At the DFT-HSE06 level, interstitial C near the interface of SiO2 on 4H-SiC(11-20) (0.9 Å into the amorphous SiO2 from interface 1, bonded to 1 C + 2 Si at charge +2, bonded to 1 C + 2 Si at charge -2) (remark: one site in one model; includes a wider rearrangement of the stack; this method missed its lab check; includes rebonding) shows an ε_vert(+1 → 0) − E_VBM of 4H-SiC of 1.79 eV, a lattice relaxation energy following the vertical +1 → 0 transition of 0.90 eV, an ε_vert(0 → +1) − E_VBM of 4H-SiC of -0.03 eV, a lattice relaxation energy following the vertical 0 → +1 transition of 0.92 eV and a configuration coordinate displacement ΔQ for the +1/0 transition of 15.7 amu^½ Å.

At the harmonic transition-state theory on RPBE//rev-vdW-DF2 level, SiICH₂CHCH₂* → CH₂CHCH₂* + SiI* on Ni/Si-terminated NiSi(111) shows a base-10 logarithm of the per-site reverse rate constant in s⁻¹ at 300 °C and unit coverages of -0.4.

According to r²SCAN+rVV10, the reaction C4H11OSi* + H2O → SiMe3(OMe) + OH* at a full inhibitor layer of methoxytrimethylsilane (bound by SiMe3(OMe) → SiC4H11O* + ½ H2; 2.5 per nm²) on clean (0001) facet of Ru (1.57 nm² cell) (remark: some of the layer's molecules broke further as it was packed) has a H–C separation at the saddle point for the bond that forms of 1.37 Å, an O–H separation at the saddle point for the bond that breaks of 1.24 Å, a smallest of the 3 scissile carbon–ruthenium bond distances at the transition state of 2.35 Å, a longest of the 3 scissile C–Ru bond lengths in the TS geometry of 3.62 Å, an O–Ru separation at the saddle point for the bond that breaks of 2.83 Å and a lower bound on the imaginary frequency of the transition state of 1214 1/cm.

At the HSE06 ΔSCF on r²SCAN+rVV10 geometries level, a surface N atom (bonded to 3 Ga, and to Mo of the adsorbate; 0.1 Å above the adsorbate-free surface's top heavy atom; one of 2 alike) beside the adsorbed product of the step MoO2Cl2 → MoO2Cl* + Cl* on clean (10-10)-oriented GaN surface (coverage 1.01 per nm²) (remark: its lab check passed, but had no case like this; the product may have lower forms) shows a N 1s BE (vs. E_vac of the adsorbate-free surface, one-point calibration to experiment) of 402.10 eV and a N 1s core-level shift with respect to the substrate line of 0.31 eV.

According to r²SCAN with HSE06 band edges, a P atom occupying an O lattice site in wurtzite zinc oxide [No. 186] (remark: such peaks were too low in GaN; this method missed its lab check on levels) has an emission maximum assuming radiative hole capture by a center of charge -1 of 1.36 eV.

At the harmonic transition-state theory on optB88-vdW//rev-vdW-DF2 level, loss of one O atom from adsorbed HCO to the surface, forming CH* and O*, on Si-terminated MoSi₂(112) in the tetragonal phase (remark: the same calculation in rev-vdW-DF2 missed its lab check on barriers) shows a log10 k_fwd (s⁻¹) at 200 °C of 5.0, a log10 k_fwd (s⁻¹) at 300 °C of 6.4 and a log10 k_fwd (s⁻¹) at 400 °C of 7.5.

At the harmonic transition-state theory on rev-vdW-DF2 level, the surface reaction CH₃C(CH₂)NCCHN_ads → CH₃C(CH)NCCHN_ads + H_ads on CoSi(100), Co/Si termination (remark: this method missed its lab check on barriers) shows a log10 k_fwd (s⁻¹) at 200 °C of 7.2, a log10 k_fwd (s⁻¹) at 300 °C of 8.4, a log10 k_fwd (s⁻¹) at 400 °C of 9.3 and a base-10 logarithm of the per-site reverse rate constant in s⁻¹ at 300 °C and unit coverages of 11.4.

At the HSE06 on r²SCAN geometries level, a Zn atom (bonded to 4 O at 1.91 to 2.08 Å) in a-InGaZnO (In:Ga:Zn = 1:1:2) (defect-free, quenched sample 4) (remark: such values missed their lab check; a learned potential made the glass; the sign means little, as η is near 1) shows a ⁶⁷Zn quadrupolar coupling constant C_Q of -25.7 MHz.